Simulation summary

[r²SCAN] CaCu2O4 [Pmna] (remark: doubtful): electron effective mass = 1.34 m_e
[GFN1-xTB (tight binding)] InB3N4 [P-43m], at 12 GPa: volume = 7.9 Å³/atom
[DFT-LDA] PdSnSeS2 [C2/m] (remark: doubtful: it includes the strain energy of another functional's geometry): formation energy = -0.37 eV/atom
[PET-OMat-S+D3(BJ) (machine-learned potential)] ZrTiS4Br4 [C2]: bulk modulus = 23 GPa